Computed values

Nb6GaSn (space group Pm-3), (100) surface / r2SCAN (remark: on the Nb side of (100), O nearest to Nb, H to Ga) / kinetic barrier to dissociation of surface-bound H2O with the r2SCAN meta-GGA: 0.21 eV / ETS for H2O dissociation in r2SCAN: -0.653 eV
orthorhombic Pd2Tl (space group No. 62), (210) surface / r2SCAN (remark: on (210), next to Pd) / kinetic barrier to dissociation of surface-bound H2O with the r2SCAN meta-GGA: 1.19 eV / activation barrier Ea for dissociative adsorption of H2O(g) calculated with the r2SCAN functional: 0.84 eV / ETS for H2O dissociation in r2SCAN: 0.839 eV
tetragonal Ti5GaSb2 (space group No. 140), (100) surface / r2SCAN (remark: on (100), next to Ti) / kinetic barrier to dissociation of surface-bound H2O with the r2SCAN meta-GGA: 0.10 eV / ETS for H2O dissociation in r2SCAN: -1.073 eV / r2SCAN dissociative adsorption energy of H2O (adjacent fragments): -3.89 eV
orthorhombic NbRuB (space group No. 51), (311) surface / r2SCAN (remark: on (311), next to Nb and Ru) / kinetic barrier to dissociation of surface-bound H2O with the r2SCAN meta-GGA: 0.30 eV / r2SCAN dissociative adsorption energy of H2O (adjacent fragments): -2.52 eV / ETS for H2O dissociation in r2SCAN: -0.782 eV
rhombohedral NdFe12B6 (space group No. 166), (02-21) surface / r2SCAN (remark: on (02−21), next to Fe and Nd) / kinetic barrier to dissociation of surface-bound H2O with the r2SCAN meta-GGA: 0.37 eV / ETS for H2O dissociation in r2SCAN: -0.468 eV
Ta4Ru (space group R-3m), (11-20) surface / r2SCAN (remark: on (11−20), O next to Ta, H to Ru and Ta) / kinetic barrier to dissociation of surface-bound H2O with the r2SCAN meta-GGA: 0.25 eV / ETS for H2O dissociation in r2SCAN: -0.529 eV
Mn5Ge3 (space group P63/mcm), (0001) surface / r2SCAN (remark: on (0001), O next to Mn, H to Ge and Mn) / kinetic barrier to dissociation of surface-bound H2O with the r2SCAN meta-GGA: 0.90 eV / activation barrier Ea for dissociative adsorption of H2O(g) calculated with the r2SCAN functional: 0.24 eV / ETS for H2O dissociation in r2SCAN: 0.244 eV
monoclinic Pd8Zn2P (space group No. 12), (20-1) surface / r2SCAN (remark: on (20−1), O next to Pd and Zn, H to Pd) / kinetic barrier to dissociation of surface-bound H2O with the r2SCAN meta-GGA: 0.86 eV / activation barrier Ea for dissociative adsorption of H2O(g) calculated with the r2SCAN functional: 0.34 eV / r2SCAN dissociative adsorption energy of H2O (adjacent fragments): -0.56 eV / ETS for H2O dissociation in r2SCAN: 0.336 eV
tetragonal PdTl2 (space group No. 140), (110) surface / r2SCAN (remark: on the first side of (110), O next to Pd and Tl, H to Pd) / kinetic barrier to dissociation of surface-bound H2O with the r2SCAN meta-GGA: 1.24 eV / activation barrier Ea for dissociative adsorption of H2O(g) calculated with the r2SCAN functional: 1.00 eV / ETS for H2O dissociation in r2SCAN: 1.00 eV
orthorhombic Ni5Si2 (space group No. 66), (130) surface / r2SCAN (remark: on (130), O next to Si, H to Ni) / kinetic barrier to dissociation of surface-bound H2O with the r2SCAN meta-GGA: 0.98 eV / activation barrier Ea for dissociative adsorption of H2O(g) calculated with the r2SCAN functional: 0.34 eV / r2SCAN dissociative adsorption energy of H2O (adjacent fragments): -1.12 eV / ETS for H2O dissociation in r2SCAN: 0.343 eV
orthorhombic Sc6CoRu5 (space group No. 71), (011) surface / r2SCAN (remark: on (011), O next to Sc, H to Co and Sc) / kinetic barrier to dissociation of surface-bound H2O with the r2SCAN meta-GGA: 0.19 eV / ETS for H2O dissociation in r2SCAN: -0.829 eV
orthorhombic Rh5Pb3 (space group No. 55), (201) surface / r2SCAN (remark: on (201), next to Rh) / kinetic barrier to dissociation of surface-bound H2O with the r2SCAN meta-GGA: 0.80 eV / activation barrier Ea for dissociative adsorption of H2O(g) calculated with the r2SCAN functional: 0.31 eV / r2SCAN dissociative adsorption energy of H2O (adjacent fragments): -0.17 eV / ETS for H2O dissociation in r2SCAN: 0.31 eV
cubic MnCo10B3 (space group No. 225), (111) surface / r2SCAN (remark: on the Co side of (111), next to Co) / kinetic barrier to dissociation of surface-bound H2O with the r2SCAN meta-GGA: 0.40 eV / r2SCAN dissociative adsorption energy of H2O (adjacent fragments): -1.90 eV / ETS for H2O dissociation in r2SCAN: -0.252 eV
tetragonal Ti4RhAg (space group No. 123), (001) surface / r2SCAN (remark: on the Ti side of (001), nearest to Ti) / kinetic barrier to dissociation of surface-bound H2O with the r2SCAN meta-GGA: 0.14 eV / ETS for H2O dissociation in r2SCAN: -0.716 eV
hexagonal Hf5GaSn3 (space group No. 193), (10-10) surface / r2SCAN (remark: on (10−10), O next to Hf, H to Hf and Sn) / kinetic barrier to dissociation of surface-bound H2O with the r2SCAN meta-GGA: 0.47 eV / r2SCAN dissociative adsorption energy of H2O (adjacent fragments): -2.08 eV / ETS for H2O dissociation in r2SCAN: -0.407 eV
orthorhombic ZrTa3B4 (space group No. 25), (001) surface / r2SCAN (remark: on the Ta side of (001), O nearest to Ta, H to B) / kinetic barrier to dissociation of surface-bound H2O with the r2SCAN meta-GGA: 0.13 eV / ETS for H2O dissociation in r2SCAN: -1.005 eV
hexagonal LiZnGe (space group No. 187), (0001) surface / r2SCAN (remark: on the Li side of (0001), O next to Li, H to Ge and Li) / kinetic barrier to dissociation of surface-bound H2O with the r2SCAN meta-GGA: 0.58 eV / ETS for H2O dissociation in r2SCAN: -0.016 eV
orthorhombic VWAsP (space group No. 31), (011) surface / r2SCAN (remark: on the P side of (011), O next to V, H to P and V) / kinetic barrier to dissociation of surface-bound H2O with the r2SCAN meta-GGA: 0.34 eV / ETS for H2O dissociation in r2SCAN: -0.675 eV
CuAu-ordered InAlAs2 (space group P-4m2), (112) surface / r2SCAN (remark: on (112), O next to Al, H to As) / kinetic barrier to dissociation of surface-bound H2O with the r2SCAN meta-GGA: 0.52 eV / ETS for H2O dissociation in r2SCAN: -0.69 eV / r2SCAN dissociative adsorption energy of H2O (adjacent fragments): -1.36 eV
monoclinic Hf2Ti3Ge4 (space group No. 14), (102) surface / r2SCAN (remark: on (102), O next to Hf and Ti, H to Ge and Hf) / kinetic barrier to dissociation of surface-bound H2O with the r2SCAN meta-GGA: 0.32 eV / ETS for H2O dissociation in r2SCAN: -0.761 eV
monoclinic Nb4Ru (space group No. 12), (40-1) surface / r2SCAN (remark: on (40−1), O next to Nb, H to Nb and Ru) / kinetic barrier to dissociation of surface-bound H2O with the r2SCAN meta-GGA: 0.13 eV / r2SCAN dissociative adsorption energy of H2O (adjacent fragments): -2.98 eV / ETS for H2O dissociation in r2SCAN: -0.629 eV
orthorhombic CeIrGe (space group No. 62), (101) surface / r2SCAN (remark: on (101), O next to Ce, H to Ce and Ir) / kinetic barrier to dissociation of surface-bound H2O with the r2SCAN meta-GGA: 0.08 eV / r2SCAN dissociative adsorption energy of H2O (adjacent fragments): -1.84 eV
B2 TiCo (space group No. 221), (110) surface / r2SCAN (remark: on (110), O next to Ti, H to Co and Ti) / kinetic barrier to dissociation of surface-bound H2O with the r2SCAN meta-GGA: 0.30 eV / ETS for H2O dissociation in r2SCAN: -0.576 eV
orthorhombic TbCoGe (space group No. 62), (101) surface / r2SCAN (remark: on (101), O next to Tb, H to Co and Tb) / kinetic barrier to dissociation of surface-bound H2O with the r2SCAN meta-GGA: 0.08 eV
tetragonal BiCuOTe (space group No. 129), (100) surface / r2SCAN (remark: on (100), O next to Bi, H to O) / kinetic barrier to dissociation of surface-bound H2O with the r2SCAN meta-GGA: 0.38 eV / ETS for H2O dissociation in r2SCAN: -0.151 eV / r2SCAN dissociative adsorption energy of H2O (adjacent fragments): -0.29 eV
tetragonal ZrTa3C4 (space group No. 139), (100) surface / r2SCAN (remark: on (100), O next to Zr, H to C and Zr) / kinetic barrier to dissociation of surface-bound H2O with the r2SCAN meta-GGA: 0.50 eV / ETS for H2O dissociation in r2SCAN: -0.213 eV
tetragonal AcAu3Si (space group No. 107), (112) surface / r2SCAN (remark: on the Si side of (112), O next to Ac, H to Ac and Si) / kinetic barrier to dissociation of surface-bound H2O with the r2SCAN meta-GGA: 0.50 eV / ETS for H2O dissociation in r2SCAN: -0.435 eV
monoclinic Ta6Nb3Te2S3 (space group No. 11), (001) surface / r2SCAN (remark: on (001), next to Nb) / kinetic barrier to dissociation of surface-bound H2O with the r2SCAN meta-GGA: 1.03 eV / activation barrier Ea for dissociative adsorption of H2O(g) calculated with the r2SCAN functional: 0.31 eV / r2SCAN dissociative adsorption energy of H2O (adjacent fragments): -0.87 eV / ETS for H2O dissociation in r2SCAN: 0.309 eV
orthorhombic ThGe2 (space group No. 65), (130) surface / r2SCAN (remark: on (130), O next to Th, H to Ge and Th) / kinetic barrier to dissociation of surface-bound H2O with the r2SCAN meta-GGA: 0.27 eV / r2SCAN dissociative adsorption energy of H2O (adjacent fragments): -2.23 eV / ETS for H2O dissociation in r2SCAN: -0.717 eV
monoclinic HfNb6Mo2 (space group No. 12), (310) surface / r2SCAN (remark: on (310), O nearest to Hf and Nb, H to Mo) / kinetic barrier to dissociation of surface-bound H2O with the r2SCAN meta-GGA: 0.22 eV / ETS for H2O dissociation in r2SCAN: -0.607 eV
cubic Nb6InBi (space group No. 200), (211) surface / r2SCAN (remark: on (211), next to Nb) / kinetic barrier to dissociation of surface-bound H2O with the r2SCAN meta-GGA: 0.36 eV / r2SCAN dissociative adsorption energy of H2O (adjacent fragments): -2.57 eV / ETS for H2O dissociation in r2SCAN: -0.598 eV
tetragonal MgZr3Zn4 (space group No. 139), (001) surface / r2SCAN (remark: on the MgZr side of (001), O next to Mg and Zr, H to Zr) / kinetic barrier to dissociation of surface-bound H2O with the r2SCAN meta-GGA: 0.47 eV / ETS for H2O dissociation in r2SCAN: -0.377 eV